Simulation summary

According to ωB97M-V/C-PCM//B3LYP-D4, Ge–Ge oxidation in GeH(GeH$_{3}$)F–GeH$_{3}$ (Ge cluster model) by CH3CO3H(aq) (3 additional explicit water molecules, 1 M etchant, stepwise oxidation) (remark: this method missed its lab check; the change with temperature is unreliable; ωB97M-V's barriers for Ge and SiGe are far above those from measured etch rates) has a log10 of the Eyring rate per bond in s⁻¹ (80 °C, 1 mol/L of etchant) of -9.3.

At the HSE06 level, a C vacancy near the interface of SiO2 on 4H-SiC(11-20) (in 4H-SiC, 2.2 Å from interface 2, site coordinated by 4 Si) (remark: one site in one model; the defect moves or rebonds away from this site; a charge may be bound only by the small cell; this method missed its lab check) shows an effective correlation energy U (charge 0) of 1.81 eV and an effective correlation energy U (charge -1) of -0.37 eV.